Simulation summary

compound  symmetry  method  E<sub>form</sub> [eV per atom]
RaSr2Po3  P-3m1  r2SCAN+rVV10  -1.75